First-principles data

At the DFT-r2SCAN level, cubic Ta6RuGa (Pm-3, no. 200) shows a volume of 17 Å³ per atom.
At the DFT-r2SCAN level, MgHfIrGa (F-43m) shows a states at the Fermi level per eV per atom of its element (Hf 5d) of 0.76, a states at the Fermi level per eV per atom of its element (Ir 5d) of 0.49, a states at the Fermi level per eV per atom of its element (Ga 4s) of 0.061 and a states at the Fermi level per eV per atom of its element (Ga 4p) of 0.16.